{"compound": "LaYIrGa", "space_group": "Amm2", "method": "optB86b-vdW", "density of states within about 0.2 eV of the Fermi level [states/eV per atom]": 0.825, "mean Fermi velocity [10⁵ m/s]": 3.157}
{"compound": "(110)-oriented FeRhPd surface", "space_group": "P4/nmm", "system": "7.6 Å thin film", "method": "GGA-PBEsol", "density of states within about 0.2 eV of the Fermi level [states/eV per atom]": 1.260, "spin polarisation near the Fermi level [%]": -8.33, "largest spin moment on one atom [μB]": 3.107}